Computed values

| formula | symmetry | functional | result |
|---|---|---|---|
| Mg3CoRh2Sn3 | P-62m | r2SCAN meta-GGA | ρλ along the worst axis 18.7 ×10⁻¹⁶ Ω m²; spin polarization P of the electric current 30 % |
| Cr2Sr2O5N | P4/mmm, No. 123 | r2SCAN+U | ρλ along the worst axis 232 ×10⁻¹⁶ Ω m² |
| ZnCd3Rb2F12 | R-3m, No. 166 | r2SCAN meta-GGA | ρλ along the worst axis 69.3 ×10⁻¹⁶ Ω m²; spin polarization P of the electric current -100 % |
| NbTi3 | Pmmn, No. 59 | r2SCAN meta-GGA | ρλ along the worst axis 11.1 ×10⁻¹⁶ Ω m² |
| BiGa | P4/nmm, No. 129 | r2SCAN+rVV10 | ρλ along the worst axis 34.4 ×10⁻¹⁶ Ω m² |
| AgErSi | P-62m, No. 189 | r2SCAN meta-GGA | ρλ along the worst axis 119 ×10⁻¹⁶ Ω m² |
| Cd3MgLi4 | P-4m2, No. 115 | r2SCAN meta-GGA | ρλ along the worst axis 12.5 ×10⁻¹⁶ Ω m² |
| Pu2InF8 | Cm, No. 8 | r2SCAN+U | ρλ along the worst axis 394 ×10⁻¹⁶ Ω m²; spin polarization P of the electric current 100 % |
| CuPdHf | P4/nmm, No. 129 | r2SCAN meta-GGA | ρλ along the worst axis 22.4 ×10⁻¹⁶ Ω m² |
| TaPd2Cu | Pmmn | r2SCAN meta-GGA | ρλ along the worst axis 20.5 ×10⁻¹⁶ Ω m² |
| Al3AuRhNiZr3 | P-6, No. 174 | r2SCAN meta-GGA | ρλ along the worst axis 364 ×10⁻¹⁶ Ω m² |
| Sn3Rh4La2As | P-4m2, No. 115 | r2SCAN meta-GGA | ρλ along the worst axis 45.4 ×10⁻¹⁶ Ω m² |